[r2SCAN+rVV10 shifted to the HSE06 gap] orthorhombic RbC₂N₂I₃ (Pmmn, orthorhombic): long-wavelength refractive index = 1.95, high-frequency relative permittivity = 3.79, n(589 nm) = 2.02, Δn (long-wavelength limit) = 0.635, 589 nm birefringence = 0.738, Abbe number = 17
[r2SCAN shifted to the HSE06 gap] monoclinic K₄CrO₄(NO₃)₂ (P2₁/c, monoclinic): long-wavelength refractive index = 1.68, high-frequency relative permittivity = 2.81, n(589 nm) = 1.71, Δn (long-wavelength limit) = 0.067, 589 nm birefringence = 0.071, Abbe number = 28
[r2SCAN shifted to the HSE06 gap] RbBO2 (R-3c): long-wavelength refractive index = 1.54, high-frequency relative permittivity = 2.37, n(589 nm) = 1.55, Δn (long-wavelength limit) = 0.068, 589 nm birefringence = 0.071, Abbe number = 72
[r2SCAN+rVV10 shifted to the HSE06 gap] hexagonal Na₃Ba₃BiAs₂ (sodium barium bismuth arsenide) (P6̄2m, hexagonal): long-wavelength refractive index = 2.93, high-frequency relative permittivity = 8.59, n(589 nm) = 3.66, Δn (long-wavelength limit) = 0.012, 589 nm birefringence = 0.407, photon energy hν at the 1 per micron onset of direct absorption = 1.49 eV